ZnTe co-doped with 10^18.3 cm⁻³ As and 10^17 cm⁻³ Cl and grown at 625 °C with an anion share of 0.8 by our DFT code (r2SCAN) (remark: in holes, at the solubility limit) -> log10 of the doping limit per cm³ 18.91
germanium with gallium and phosphorus concentrations of 10^19.9 and 10^16 cm⁻³ respectively, grown at 900 °C under a hydrogen partial pressure of 10^−4 bar and post-annealed at 600 °C by VASP (PBEsol with hybrid band edges) (remark: in holes, at the solubility limit) -> log10 of the doping limit per cm³ 20.67
solid solution of 35 mol% GaAs in GaP, Zn-doped at a level of 10^16 cm⁻³, after growth at 1000 °C with anion share 0.45 by our DFT code (r2SCAN) (remark: in holes, at the solubility limit) -> log10 of the doping limit per cm³ 20.49
GaSe containing 10^17.6 Zn atoms/cm³, grown at 900 °C and anion richness 1 (0 = anion-poor, 1 = anion-rich) by VASP (PBEsol with hybrid band edges) (remark: in holes, at the solubility limit) -> log10 of the doping limit per cm³ 15.69